| Formula | Space group | Case | measured | Theory | Remark | Result |
|---|---|---|---|---|---|---|
| Al8Se5S3 | No. 156 | - | - | r2SCAN+D3(BJ) | - | hole conductivity effective mass (directional harmonic mean) 0.578 m_e |
| alpha-VSr2O4 | No. 139 | - | - | GGA-PBEsol | - | density of states within about 0.2 eV of the Fermi energy 0.320 states/eV per atom; spin polarization around the Fermi energy 81.87 %; largest local spin magnetic moment μ_spin 0.742 Bohr magnetons |
| NaF (sodium fluoride) | No. 225 | at the lattice parameters of AgF | unstrained NaF (NaCl structure, Fm-3m): band gap = 11.6 eV | HSEsol+SOC | - | calculated direct band gap 7.521 eV |
| Pt2S3Se | No. 156 | - | - | optB88-vdW | doubtful: it includes the strain energy of another functional's geometry | ΔHf -0.44 eV/atom |
| OsSnO | Pmn21 | - | - | HSE06@PBE | doubtful: the step to a band edge, which was taken from another method's bands, may not hold here | calculated band-gap energy 1.30 eV |
| beta-lead(II) oxide | - | - | - | PBE+D3(BJ) | - | hole conductivity effective mass (directional harmonic mean) 2.092 m_e |
| Al2B2N3As | No. 25 | at the lattice parameters of Al2B2N3P | - | LDA | - | hole conductivity effective mass (directional harmonic mean) 0.661 m_e |
| Cd7S2Se5 | No. 71 | Immm ordered phase, 48% dissimilar pairs | - | GGA-PBE | - | V/N 22.8 Å^3/atom |
| GeS (germanium monosulfide) | No. 63 | - | GeS (amorphous): density = 3.31 g/cm³ (red-brown form, specific gravity) | rev-vdW-DF2 | - | density ρ 4.311 g/cm3; average nearest-neighbour interatomic distance 2.387 Å; a 3.866 Å; b lattice parameter 10.80 Å; length of lattice vector c 3.865 Å; mean distance between the germanium site and the 5 closest atoms 2.666 Å |
| magnesium cadmium zinc oxide MgCdZn8O10 | No. 156 | under uniaxial strain of +2% in the [1-100] direction, other dimensions fixed | - | GGA-PBEsol | doubtful: the gap is so narrow that the bands may be inverted | electron band mass 0.14 m_e |
| strontium hafnium niobium oxide Sr2HfNbO6 | No. 123 | - | - | LDA | doubtful: it includes the strain energy of another functional's geometry | ΔHf -3.45 eV/atom |
| TaVO5 | I4mm | at 4 GPa | - | GGA-PBEsol | - | a 5.078 Å; length of lattice vector c 8.994 Å; density ρ 4.466 g/cm3; average nearest-neighbour interatomic distance 1.784 Å; shortest O nearest-neighbour distance 1.734 Å; maximum first-shell bond length around oxygen 1.912 Å |
| chromium aluminum tin carbide Cr4AlSnC2 | No. 187 | -2.4% isotropic strain within the (0001) plane | - | revTPSS | - | density of states within about 0.2 eV of the Fermi energy 0.827 states/eV per atom; spin polarization around the Fermi energy -12.02 %; largest local spin magnetic moment μ_spin 0.555 Bohr magnetons |
| D022 TaAl3 | I4/mmm | - | - | GGA-PBEsol | - | C13 59.41 GPa; C33 290.6 GPa; C44 109.9 GPa; VRH Poisson's ratio 0.188; polycrystalline P-wave velocity 6.398 km/s; polycrystalline transverse sound velocity 3.965 km/s |
| magnesium nickel iron oxide MgNiFe4O8 | No. 160 | at 3 GPa | - | rigid-ion Morse (force field) | - | V/N 10.0 Å^3/atom |
| OsFeSb3As | Pm | +3% uniaxial strain along [010], other dimensions held | - | GGA-PBE | - | density of states within about 0.2 eV of the Fermi energy 0.435 states/eV per atom; strain energy Es 11.07 meV per atom; σ (uniaxial, tension positive) 4.846 GPa |